Calculated properties

Q: What does r2SCAN give for an In atom (bonded to 5 O; to 6 O without the defect; 2.59 Å from the defect) at an O vacancy holding two H (charge +2; as one H on metal and a hydroxyl; the missing O was bonded to 2 In and 2 Ga; nearest metals Ga at 1.8 Å, In at 2.0 Å, Ga at 2.4 Å, In at 2.6 Å and In at 3.7 Å) in melt-quenched amorphous InGaZnO4 (quench rate 270 K/ps) (remark: such values missed their lab check, which had only other elements; a learned potential made the glass)?
A: The C_Q(¹¹⁵In) is -140 MHz and the quadrupolar asymmetry parameter η_Q is 0.11.